Computed values

Compound	Space group	Functional	Remark	ΔEf [eV/atom]
MnAlTe4	P2/m, no. 10	mBEEF	doubtful: it includes the strain energy of another functional's geometry	-0.3
CaGe2P2	R-3m, no. 166	LDA	-	-0.5
Mg4In4Ga	Cm, no. 8	MS-PBEl	doubtful: it includes the strain energy of another functional's geometry	-0.1
Mg2CdZn2S5	I-4m2	r2SCAN+D3(BJ)-ATM	-	-1.3
PdInPb	Ima2, no. 46	r2SCAN	-	-0.3
SrLaSi3	Cmcm, no. 63	optB88-vdW	doubtful: it includes the strain energy of another functional's geometry	-0.6
Pb2CN2Br2	C2/m, no. 12	r2SCAN	-	-0.6
HfRu2Ge	Fm-3m, no. 225	r2SCAN	-	-0.7
Sr2ZnPAs	P21/m	HSE06	-	-1.0
InAlGa3BP6	Cm, no. 8	r2SCAN-L	doubtful: it includes the strain energy of another functional's geometry	-0.3
MgPtGa3	I4mm, no. 107	PBEsol	-	-0.4
HfSeTe	F-43m, no. 216	HSE06	doubtful: it includes the strain energy of another functional's geometry	-1.2